When a substitutional Hf impurity at the Zr site (HfZr) in C15 ZrMo₂ (space group Fd-3m) (1 in 8) is calculated with r2SCAN, the average DOS within approximately ±0.4 eV of the Fermi level is 0.567 states/eV per atom.
When orthorhombic RuCoNiGe₆ (space group Imm2) is calculated with PBEsol, the cell length a is 3.988 Å, the b lattice parameter is 5.734 Å, the cell parameter along the c axis is 12.14 Å, the calculated density is 7.832 g/cm^3, the mean NN distance is 2.436 Å and the min. internuclear distance is 2.412 Å.